Simulation summary

At the r2SCAN level, a Ge dangling bond with two Ge and one Si back-bond near the SiO2/Si0.25Ge0.75(001) interface, the Si0.25Ge0.75 relaxed (0.5 Å into the Si0.25Ge0.75 from interface 2, total charge 0, reaction: Ge• + HCl → Ge-Cl + H) (remark: one path at one site in one model; the released atom ends up bonded, not free; more than one step, with one saddle converged; not checked against measurements) shows an energy of the transition state with respect to the neutral dangling bond plus free HCl of 0.74 eV.

At the PBEsol on rescaled r²SCAN geometries level, the bound F–vacancy pair, with the vacancy on the N site, in V2N [P-31m] (the lowest of the inequivalent N sites, F next to 6 V, including the vacancy's formation, F taken from HF with release of H2, removed N referred to the pure element) (remark: not checked against measurements) shows a solution energy E_sol excluding zero-point energy of 5.12 eV and an impurity solution energy after r2SCAN zero-point correction of 5.07 eV.

At the harmonic transition-state theory on RPBE//rev-vdW-DF2 level, SiH3CH3* → SiH2CH3* + H* on the Si-terminated CoSi2(111) surface with 1.8 PF3/nm² preadsorbed (1.12 nm² cell) shows a lg(k_rev/s⁻¹) at 300 °C, site-normalised, unit coverages of 2.5.

At the LAK ΔSCF on r²SCAN geometries level, a Ga atom (neighbours O at 1.86, 1.87, 1.89 and 2.18 Å; H at 1.72 Å; nearest metal Ga at 2.87 Å; 1.72 Å from the defect) at an O vacancy holding one H (charge -1; as H on metal; the missing O was bonded to 2 Ga and 1 Zn; nearest metals Ga at 1.8 Å, Ga at 1.9 Å, Ga at 3.1 Å, Ga at 3.1 Å and Zn at 3.3 Å) in amorphous Ga-Zn-O with Ga:Zn = 2:1 (remark: not checked against measurements; a learned potential made the glass; metals trap two of the electrons; without the cell's charged background, about 0.2 eV higher per unit of positive charge) shows a XPS chemical shift ΔE_b of the Ga 2p level relative to its mean in the defect-free film of 0.53 eV.

At the ωB97M-V//ωB97X-D3(BJ) level, gaseous WCp(CO) (name: carbonyl(cyclopentadienyl)tungsten) (remark: a ground state's spin is unsure; spin-contaminated; the ion may have a lower form) shows a proportion of W 6s character in the extra electron's orbital in the optimised anion structure of 53 %, a proportion of W 5d character in the extra electron's orbital in the optimised anion structure of 20 %, a proportion of C 2p character in the extra electron's orbital in the optimised anion structure of 8 %, an excess-electron orbital weight outside the occupied free-atom shells (relaxed anion) of 17 % and an rms radius of the anion orbital holding the extra electron after geometry relaxation of 2.1 angstrom.

According to RPBE on r²SCAN geometries, rhenium incorporated on the silicon sublattice (Re_Si) in TiSi2 [Fddd] (remark: not checked against measurements) has a Re impurity formation energy, referenced to bulk Re and bulk Si of 1.62 eV.

According to r2SCAN, an O atom (bonded to 3 In and 1 Ga; 2.67 Å from the defect) at an O vacancy holding one H (charge -1; as H on metal; the missing O was bonded to 4 In; nearest metals In at 2.2 Å, In at 2.3 Å, In at 2.5 Å, In at 2.6 Å and Ga at 3.5 Å) in In-Ga-Zn oxide (amorphous, 3:1:1 metal atomic ratio) (remark: such values missed their lab check; a learned potential made the glass; it may ionize in a larger cell; metals trap two of the electrons, and in HSE06 such forms are almost never as stable as charge +1; the sign means little, as η is near 1) has a ¹⁷O quadrupole coupling constant (C_Q) of 3.42 MHz and an EFG asymmetry parameter η of 1.

At the LAK on r²SCAN geometries level, an In atom (neighbours O at 2.07, 2.09, 2.12, 2.13 and 2.16 Å; nearest metal In at 3.16 Å; 5.01 Å from the defect) at an O vacancy holding one H (charge 0; as H on metal; the missing O was bonded to 2 Ga and 1 Zn; nearest metals Ga at 2.0 Å, Zn at 2.0 Å, Ga at 2.1 Å, Ga at 3.4 Å and Zn at 3.9 Å) in In-Ga-Zn oxide (amorphous, 1:3:2 metal atomic ratio) (remark: a learned potential made the glass; this form is never the stable one in HSE06) shows a N_s↑ − N_s↓ in the atom's PAW sphere of 0.006 electrons, a spin-up minus spin-down p occupancy of the atom's PAW sphere of 0.004 electrons and an on-site d spin population (PAW sphere) of 0.001 electrons.

According to HSE06 on r²SCAN geometries, Fe substituting for Ga at an a-type threading edge dislocation (TED) in GaN [P63mc] (Burgers vector 1/3⟨11-20⟩, line along [0001], glide plane (1-100), core structure: 8 ring, one defect per 10.4 Å of line) (remark: the same calculation in r2SCAN missed its lab check in Si) has a defect–dislocation binding energy for q = 0, positive for attraction of 0.43 eV and a defect–dislocation binding energy for q = +1, positive for attraction of 1.39 eV.

According to harmonic transition-state theory on r²SCAN+rVV10//rev-vdW-DF2, the reaction Ni(Me-amd)* + H* → Ni* + HMe-amd* on Al-terminated Ni2Al3(10-11) (HMe-amd: N,N'-dimethylacetamidine, Me-amd: N,N'-dimethylacetamidinate) (remark: the same calculation in rev-vdW-DF2 missed its lab check on barriers) has a log₁₀(k_1/s⁻¹), forward step, per site with θ = 1 for each adsorbed reactant, T = 200 °C of -6.1, a log₁₀(k_1/s⁻¹), forward step, per site with θ = 1 for each adsorbed reactant, T = 300 °C of -3.0, a log₁₀(k_1/s⁻¹), forward step, per site with θ = 1 for each adsorbed reactant, T = 400 °C of -0.8 and a lg(k_rev/s⁻¹) at 300 °C, site-normalised, unit coverages of 3.2.

At the PBEsol on HSE06 geometries level, Hf on Al's site next to Hf on Al's site in alpha-Al2O3 [R-3c] (charge -1, spin 1/2, about Ci symmetry) shows a sum of Al atomic spin populations of 0.05 electrons, a sum of Hf atomic spin populations of 0.61 electrons and a sum of O atomic spin populations of 0.34 electrons.

At the DD-PBE0 on HSE06 geometries level, tin incorporated on the yttrium sublattice (Sn_Y) in cubic Y2O3 (charge -2, spin 1/2, on the Y site with 6 O at a mean 2.28 Å, about C3 symmetry, nucleus: Y with 6 O at 2.21 to 2.36 Å, 3.56 Å from the atom with the most spin, mean of 3 alike) (remark: this charge is never the stable one) shows a Voronoi spin population of the atom of 0.062 electrons.

At the PW6B95-D3(BJ)//ωB97X-D3(BJ) level, the gas-phase silylation Ti(N(CH3)2)2Cl2 + Si2H6 → Ti(N(CH3)2)2(SiH3)Cl + SiH3Cl (remark: not checked against measurements) shows a ΔH_rxn at 298 K of 89.5 kJ mol⁻¹.

At the rev-vdW-DF2 level, CH3C(CH2)CH3 on Al-terminated NiAl(100) (remark: this method missed its lab check) shows an adsorption energy E_ads (negative = bound) of -1.60 eV and a reaction energy of formation from gaseous CH4 and gaseous H2 of 1.70 eV.

According to harmonic transition-state theory on r²SCAN+rVV10//rev-vdW-DF2, the surface reaction CH3CH2I_ads → C2H5_ads + I_ads on Mo(110) with 2.7 × 10¹⁴ cm⁻² of preadsorbed CH2CHCH2 (1.12 nm² cell) (remark: the same calculation in rev-vdW-DF2 missed its lab check on clean surfaces' barriers) has a log10(k_f/s⁻¹) at 200 °C of 11.5, a log10(k_f/s⁻¹) at 300 °C of 11.7, a log10(k_f/s⁻¹) at 400 °C of 11.9 and a lg(k_rev/s⁻¹) at 300 °C, site-normalised, unit coverages of -7.3.

At the r²SCAN-D4//ωB97X-D3(BJ) level, the gas-phase dissociative ionization e⁻ + PMe2(OiPr) → PMe2⁺ + OiPr + 2 e⁻ (remark: not checked against measurements) shows a thermochemical threshold E_th(0 K) of 11.42 eV.

At the r2SCAN level, an In atom (bonded to 5 O; to 4 O without the defect; 2.62 Å from the defect) at interstitial H (charge +1; as a hydroxyl; nearest metals Zn at 2.3 Å, Ga at 2.6 Å, In at 2.6 Å, In at 2.7 Å and Ga at 2.9 Å) in In-Ga-Zn oxide (amorphous, 2:3:1 metal atomic ratio) (remark: not checked against measurements; a learned potential made the glass; without the cell's charged background, about 0.2 eV higher per unit of positive charge; with the core hole its sign may differ) shows an In 1s binding energy shift in the initial-state approximation, relative to the In mean in the pristine film of 0.70 eV and an initial-state chemical shift of the In 1s XPS binding energy from the same atom's defect-free value of 0.35 eV.

According to binary-encounter-Bethe (BEB) theory on G0W0 levels//ωB97X-D3(BJ), gaseous YFCl2 (name: dichlorofluoroyttrium) (remark: not checked against measurements) has a rate coefficient for ionization by electron impact (Maxwell–Boltzmann distribution, k_BT_e = 2 eV) of 2.2e-16 m³/s, a rate coefficient for ionization by electron impact (Maxwell–Boltzmann distribution, k_BT_e = 3 eV) of 2.2e-15 m³/s, a rate coefficient for ionization by electron impact (Maxwell–Boltzmann distribution, k_BT_e = 5 eV) of 1.6e-14 m³/s and a rate coefficient for ionization by electron impact (Maxwell–Boltzmann distribution, k_BT_e = 10 eV) of 8.4e-14 m³/s.

According to r²SCAN+rVV10, the etch step (*N)(*O)2Si(OH) + H2O(g) → (*N)(*O)Si(OH)2 + *OH (H2O breaking the Si-O back bond) on NH2/OH/NH-terminated a-Si2N2O (1.7, 3.4 and 3.4 groups/nm², respectively) (at the Si that starts bonded to O at 1.62, O at 1.63, O at 1.63 and N at 1.71 Å, whose 1.63 Å bond breaks, 1.18 nm² cell) (remark: its edge-sharing tetrahedra may be unusually reactive; one patch of a glass that a learned potential made; one site of one small amorphous model; the surface is metastable, as it has a lower form) has a zero-point energy correction to the reaction energy relative to the separated reactants of 0.09 eV.

At the PBEsol on r²SCAN geometries level, In on Ir's site in IrSi [Pnma] (rich limits set by the pure elements or spontaneous vacancies, ignoring other compounds) (remark: not checked against measurements) shows a dissolution energy of In from bulk In (Ir-rich) of 1.93 eV and a dissolution energy of In from bulk In (Si-rich) of 0.47 eV.

According to ωB97M-V/C-PCM//B3LYP-D4, the aqueous cleavage of the Si-O bond of SiF-O at a corner of the prism Si6O9, on the edge between its two triangles, whose other corners bear H (a cluster model of SiO2) by water (helped by H3PO4) (3 further explicit waters, etchant at 1 mol/L, associative path) (remark: this method missed its lab check) has a G_rel of the product complex (25 °C, reference: infinitely separated reactants) of 20.4 kJ mol⁻¹.

At the r²SCAN+rVV10 level, the band of the W-O stretch of O bonded to C and two W (mixed with the skeletal bend at C bonded to O, Ru and three W; one mode per cell) at the reacting site after the step Ru(dmbd)(CO)3 → Ru(dmbd)(CO)2* + CO* (dmbd = 2,3-dimethylbutadiene) on W(110) (clean) (1.1 nm² cell) (remark: not checked against measurements; the product may have lower forms) shows a per-cell infrared absorption intensity for light polarized normal to the surface of 0.0 km/mol.

According to CCSD(T) with measured sublimation enthalpies and rev-vdW-DF2's formation energy of the solid, the reaction 3 Al(CH3CH(CH2)CH3)3(g) + Sc(N(CH3)2)3(g) → Al3Sc(s) + 9/2 CH3CH(CH3)CH3(g) + 9/2 CH3C(CH2)CH3(g) + 3 CH3NCH2(g) + 3/2 H2(g) has an enthalpy of reaction at 298 K of 2.38 eV.

At the r²SCAN on HSE06 geometries level, Hf on Ge's site next to a vacancy of Ge in alpha-quartz GeO2 [P3121] (charge -1, spin 1/2, about C1 symmetry, nucleus: O with 1 O at 1.31 Å and 1 Ge at 1.85 Å, 1.31 Å from the atom with the most spin) shows a ¹⁷O quadrupole coupling constant of -12.9 MHz and a Voronoi spin population of the atom of 0.315 electrons.